At the PBEsol level, InGa3PSb3 (No. 156) (-1% uniaxial strain along [0001]) shows an atomic volume of 27.6 Å3/atom. At the Stillinger-Weber (force field) level, Cd2HgZnSe3S (No. 25) shows an atomic volume of 25.7 Å3/atom.